Simulation summary

crystal; space group; case; functional; remark; computed smallest direct gap [eV]; measured
bismuth diselenide (BiSe2); C2/m; 2D slab, 2 monolayers; rVV10; -; 1.054; -
CaThBr6; Pmma; sheet, 2 layers; HSEsol+SOC; doubtful: the cell may not be fully relaxed; 3.147; -
ZrS2I2; P-1; sheet, 2 layers; rVV10; -; 1.288; -
RbZnI3(001); C2/m; slab thickness = 17.5 Å; DFT (r2SCAN); -; 3.808; -
SrGeN2; P21/c; (001) surface, 13.1 Å film; HSE12s+SOC; -; 2.615; -
CuAlSe2; P42/m; -; hybrid DFT (HSE06); -; 4.096; CuAlSe2 (chalcopyrite, I-42d): band gap 2.71 eV
CsCdAs; -; thin film exposing the (100) face, roughly 9 angstroms thick, using the ordered phase's crystallographic axes; HISS; -; 1.226; -
MgLaNO; Pca21; (100) surface, 11.4 Å film; DFT (r2SCAN); -; 1.915; -